{"formula": "Cu(111) (clean surface)", "case": "reaction HfCl4 → HfCl3* + Cl* at a full inhibitor layer of pyridine (bound by pyridine → C5H4N* + ½ H2; 4.7 per nm²), less one molecule per cell,, 1.48 nm² of surface per supercell", "xc": "optB88-vdW//r2SCAN+rVV10", "remark": "not checked against measurements; the inhibitors move aside, over an unknown barrier", "reaction energy (from the separated reactants to the adsorbed products) [eV]": -0.57}
{"formula": "Ruddlesden–Popper (RP) compound Ba2HfO4", "case": "(001)-oriented film under -2% biaxial strain, space group I4/mmm, axes of the ideal Ruddlesden-Popper cell with a ≤ b, single domain, 0 K, constant strain", "xc": "GGA-PBEsol", "remark": "not checked against measurements", "mean static permittivity": 27.6, "static permittivity normal to the film": 22.6, "static permittivity along a": 30.1, "static permittivity along b": 30.1, "static permittivity along c": 22.6}
{"formula": "gas-phase reaction Mo2O2Cl8 → 2 MoOCl4", "xc": "r2SCAN+rVV10//PBE0-D3(BJ)", "remark": "not checked against measurements", "dissociation enthalpy at 298 K [kJ/mol]": 36.5}
{"formula": "the reaction BI3* → BI2* + I* on Mo(111)", "xc": "harmonic transition-state theory on RPBE//rev-vdW-DF2", "remark": "no saddle was found on the path; a reactant or product has no intact minimum; further bonds break past the saddle", "log10 of the forward rate constant in s⁻¹ (200 °C)": 12.9, "log10 of the forward rate constant in s⁻¹ (300 °C)": 12.9, "log10 of the forward rate constant in s⁻¹ (400 °C)": 13.0, "log10 of the reaction probability per collision from the gas (300 °C)": 0.0}
{"formula": "amorphous indium gallium zinc oxide with an atomic ratio of In:Ga:Zn = 10:1:1", "case": "In atom (bonded to 6 O; 3.71 Å from the defect) at an O vacancy (charge +2; the missing O was bonded to 4 In; nearest metals In at 2.3 Å, In at 2.4 Å, In at 2.4 Å, In at 2.8 Å and In at 3.4 Å)", "xc": "r²SCAN", "remark": "not checked against measurements; a learned potential made the glass; without the cell's charged background, about 0.2 eV higher per unit of positive charge; with the core hole its sign may differ", "initial-state In 1s binding-energy shift (relative to its element's mean in the defect-free film) [eV]": -0.19, "initial-state In 1s binding-energy shift (relative to the same atom without the defect) [eV]": 0.35}
{"formula": "amorphous SiO2 film surface with an areal OH density of 4.1/nm²", "case": "reaction [C2H3O2]* + Hf(MeCp)2Me2 → Me* + [C2H3O2]Hf(MeCp)2Me (Hf(MeCp)2Me2 = dimethylbis(methylcyclopentadienyl)hafnium) at a full inhibitor layer of acetic acid (bound by AcOH + OH* → C2H3O2* + H2O; 3.4 per nm²), less one molecule per cell,, surface cell area 1.45 nm², p = 10 Pa", "xc": "transition-state theory on HSE06-D3(BJ)//r2SCAN+rVV10", "remark": "not checked against measurements; from a constrained structure, not a true saddle; one patch of a glass that a learned potential made; the slab has a lower form; with estimated vibrations", "log10 of the rate constant of the reaction from the adsorbed state in s⁻¹ (250 °C)": -1.6}
{"formula": "zinc blende indium(III) phosphide", "case": "S_P center", "xc": "HSE", "remark": "this method missed its lab check", "highest stable charge [e]": 1, "lowest stable charge [e]": 0.00}
{"formula": "gaseous GeCl3(OSiH3)", "case": "name: trichloro(siloxy)germane", "xc": "binary-encounter-Bethe (BEB) theory on Hartree-Fock orbitals with an ωB97M-V threshold", "remark": "not checked against measurements", "total electron-impact ionization cross section at 12 eV [Å²]": 0.0964, "total electron-impact ionization cross section at 15 eV [Å²]": 1.45, "total electron-impact ionization cross section at 20 eV [Å²]": 5.34, "total electron-impact ionization cross section at 30 eV [Å²]": 10.9, "total electron-impact ionization cross section at 50 eV [Å²]": 15.5, "total electron-impact ionization cross section at 70 eV [Å²]": 16.4}
{"formula": "gaseous Hf(NH3)", "case": "name: amminehafnium", "xc": "binary-encounter-Bethe (BEB) theory on Hartree-Fock orbitals with an ωB97M-V threshold", "remark": "not checked against measurements; Hartree-Fock's electronic state may differ from DFT's", "peak total electron-impact ionization cross section [Å²]": 12.3, "electron energy at the peak of the ionization cross section [eV]": 40}
{"formula": "amorphous In-Zn oxide (In:Zn = 2:1)", "case": "In atom (bonded to 5 O at 2.04 to 2.33 Å), defect-free, quenched sample 1", "xc": "r2SCAN with semicore states", "remark": "such values missed their lab check, which had only other elements; a learned potential made the glass", "quadrupole coupling C_Q of ¹¹⁵In [MHz]": -172}
{"formula": "amorphous indium gallium oxide with an atomic In:Ga ratio of 1:5", "case": "O atom (bonded to 2 In and 2 Ga; 2.41 Å from the defect) at an O vacancy (charge 0; the missing O was bonded to 1 In and 3 Ga; nearest metals Ga at 1.3 Å, In at 2.2 Å, Ga at 2.4 Å, Ga at 3.0 Å and In at 3.5 Å)", "xc": "r²SCAN", "remark": "such values missed their lab check; a learned potential made the glass", "quadrupole coupling C_Q of ¹⁷O [MHz]": -2.22, "field-gradient asymmetry η": 0.48}
{"formula": "Ge–O bond breaking by HF(aq) in the oxide of SiGe modeled as a GeF3-OSiH3 cluster", "case": "3 additional explicit water molecules, 1 M etchant, associative mechanism", "xc": "PBE0-D3(BJ)/SMD//B3LYP-D4", "remark": "this method missed its lab check", "Gibbs energy of the fifth transition state relative to the separated reactants (Ge-O breaks, 25 °C) [kJ/mol]": -1.6, "Gibbs energy of the product complex relative to the separated reactants (25 °C) [kJ/mol]": -39.4}
{"formula": "the gas-phase ion-pair formation e⁻ + IrCl(NH2) → Ir(NH2)⁺ + Cl⁻ + e⁻", "xc": "ωB97M-V//ωB97X-D3(BJ)", "remark": "not checked against measurements; a ground state's spin is unsure", "thermochemical threshold energy at 0 K [eV]": 8.32}
{"formula": "Al(C2H5)I(ads) → AlI(ads) + C2H5(ads) on Al3Ta(110) with Al termination", "xc": "optB88-vdW//rev-vdW-DF2", "remark": "this method puts whole depositions too far uphill; the surface itself rearranges", "reaction energy (each species adsorbed separately) [eV]": 0.52}
{"formula": "wurtzite GaN", "sg": "P63mc", "case": "interstitial O, charge -1, spin 1/2, about Cs symmetry, nucleus: N with 4 Ga at 1.91 to 2.00 Å, 2.55 Å from the atom with the most spin", "xc": "DD-PBE0 on HSE06 geometries", "remark": "this charge is never the stable one", "isotropic ¹⁴N hyperfine coupling a [MHz]": 26.2, "axial ¹⁴N hyperfine coupling b (A∥ = a + 2b) [MHz]": 4.79, "quadrupole coupling eQVzz/h of ¹⁴N [MHz]": -0.54, "net spin on the atom (in its Voronoi cell) [electrons]": 0.092}
{"formula": "hydroxylated monoclinic HfO2(-111), with 2.3 terminal OH and 2.3 bridging OH per nm²", "case": "O atom (bonded to C, and to Hf of the surface; O-C 1.27 Å, O-surface Hf 2.20 Å) of intact adsorbed CoCp(CO)2, coverage 0.76 per nm²", "xc": "HSE06 ΔSCF on r2SCAN+rVV10 geometries", "remark": "not checked against measurements; a bond of the surface opens", "core-level O 1s binding-energy shift (relative to O bonded to C in gaseous CoCp(CO)2) [eV]": -2.66}
{"formula": "Zr + Rh system (two neutral atoms in free space)", "case": "pair energy minus the sum of the isolated-atom energies, lowest state found", "xc": "scalar-relativistic PBE0", "remark": "not checked against measurements", "interaction energy (1.3 Å apart) [eV]": 36.19, "interaction energy (1.4 Å apart) [eV]": 19.40, "interaction energy (1.5 Å apart) [eV]": 9.075, "interaction energy (1.6 Å apart) [eV]": 2.827, "interaction energy (1.8 Å apart) [eV]": -3.003, "interaction energy (2 Å apart) [eV]": -4.555}
{"formula": "F-for-O substitution in amorphous Ga-Zn oxide with 1 Ga to every 2 Zn", "case": "O site, first-shell Zn at 1.96, 1.97, 1.99 and 2.00 Å in the undefected cell", "xc": "HSE", "remark": "a learned potential made the glass; not checked against measurements; one site in one model", "reaction energy of filling the O vacancy (negative if favourable) (from ½F2, charge 0 when empty and +1 when filled, Fermi level at the conduction band minimum) [eV]": -4.07, "reaction energy of filling the O vacancy (negative if favourable) (from ½F2, charge +2 when empty and +1 when filled, Fermi level at the conduction band minimum) [eV]": -4.96}
{"formula": "diamond cubic Si", "sg": "Fd-3m", "case": "In on Si's site, in its lowest form at each charge", "xc": "HSE", "transition level above valence band (0/-1) [eV]": 0.13, "pressure coefficient of the transition level's height above the valence band (0/-1) [meV/GPa]": -2, "pressure coefficient of the transition level's depth below the conduction band (0/-1) [meV/GPa]": -16, "experiment": "Si (Fd-3m): defect level above the valence band 0.16 eV (for In, deep acceptor)"}
{"formula": "H_O defect, a single H in place of O, in a-InGaZnO4", "case": "total charge +1, r(Ga–H) = 1.60 Å, r(H···O) = 2.71 Å to the nearest O", "xc": "r²SCAN", "remark": "a learned potential made the glass; this method's wavenumbers just missed their lab check", "highest harmonic wavenumber of H [cm-1]": 1746, "Bader charge of H [e]": -0.44}
{"formula": "SrAg2Ge2", "sg": "I4/mmm", "case": "single-crystalline, (001) top surface, in-plane current with I ⟂ [100], specularity parameter p = 0 at all surfaces", "xc": "r2SCAN + a Boltzmann size-effect model", "remark": "not checked against measurements; its bulk resistivity comes from a calculation that missed its lab check", "square-wire resistivity at 295 K (5 nm wide) [μΩ cm]": 54.6, "square-wire resistivity at 295 K (10 nm wide) [μΩ cm]": 34.7, "square-wire resistivity at 295 K (20 nm wide) [μΩ cm]": 24.7}
{"formula": "gaseous Ta(NtBu)H⁻", "case": "doublet, anion of: (tert-butylimido)hydridotantalum", "xc": "B2GP-PLYP-D3(BJ)//ωB97X-D3(BJ)", "remark": "spin-contaminated", "electronic energy of the quartet relative to the doublet [eV]": 0.34}
{"formula": "polar orthorhombic (Pca21) ZrO2 with La on 6.25% of the cation sites and compensating vacancies on 1.56% of the O sites", "case": "(111) film at +2% biaxial strain, one quasi-random Zr30La2O63 cell", "xc": "r2SCAN+rVV10", "remark": "not checked against measurements", "lattice constant a [Å]": 5.343, "lattice constant b [Å]": 5.129, "lattice constant c [Å]": 5.160}
{"formula": "diffusion of the Al vacancy along the metastable form of the coincidence interface of Al-terminated θ-CuAl2(001) with N-terminated WC-type TaN(0001)", "case": "periodic interface cell with 3:15 surface cells, 15° between the lattices, TaN strain 0.1% × -3.7%", "xc": "RPBE", "remark": "the same calculation in r2SCAN missed its lab check; an idealized interface; the clean interface may be only metastable; a lower structure may exist", "segregation energy from the same defect in bulk CuAl2 (negative if bound) [eV]": -1.34}